Calculated properties

the scandium palladium telluride ScPd₅Te in P4/mmm, no. 123 was studied in r2SCAN meta-GGA, where its lattice parameter a equals 4.062 Å and its lattice parameter c equals 7.396 Å. Within r2SCAN meta-GGA, Pd₂AuZn₃ intermetallic in P4/mmm, no. 123 is found to have a near-Fermi-level density of states (DOS, window half-width ≈ 0.4 eV) of 0.285 states/eV per atom.